DFT results

(112̄0) hexagonal chromium(II) selenide surface (No. 194), thickness t = 7.4 Å; PBEsol (remark: not the ground state); γ_surf 0.73 J/m2
trigonal ordered Hf₀.₅Zr₀.₅SSe (No. 156), As on the S site (As_S) (next to 3 Hf), +2.4% biaxial strain in the (0001) plane, 1/8 doping; LDA (remark: doubtful); net spin magnetization integrated over the cell 0.001 Bohr magnetons; largest local magnetic moment (spin contribution) 0.000 Bohr magnetons
trigonal GeSi₃C₃Sn (No. 156); r2SCAN; volume per atom 14.0 Å³/atom
rhombohedral ordered In₀.₅Ga₀.₅Se (No. 160), sheet, number of layers: 4; optB88-vdW; effective mass of electrons 0.15 m₀
BiSbSeTe2, sheet; HSE06 (remark: doubtful); ionization potential 6.04 eV
rhombohedral BiSbSTe₂ (No. 160); PET-OMat-S+D3(BJ) (machine-learned potential); volume per atom 30.0 Å³/atom
monoclinic GeSi₄C (No. 8); PBE; lattice parameter a 12.12 angstrom; lattice constant b 3.597 angstrom; c-axis lattice parameter 5.174 angstrom; ρ_calc 3.199 g/cm3; average nearest-neighbor distance ⟨dNN⟩ 2.097 angstrom; ∠(a, c) of the conventional cell 115.0 °
Al2ZrO5 (Cmcm); r2SCAN; directional harmonic mean hole mass ⟨1/mh*⟩⁻¹ 1.183 m₀
Nb2WMo2 (Fmm2), (010) surface, 4.6 Å film; PBE; γ_surf 2.58 J/m2
hexagonal germanium carbide (No. 187), neutral Ge-site vacancy (V_Ge), periodic cell with 36 atoms; PBEsol; average outward breathing displacement of the defect's nearest neighbours 0.226 angstrom; maximum host-atom displacement 0.226 angstrom
(010) monoclinic MgCd₂SeTe₂ surface (No. 8), thickness t = 11.2 Å; LAK; ionization potential 5.87 eV
SiSSe (P3m1), sheet, 4 layers; HSE03; calculated direct band gap 1.353 eV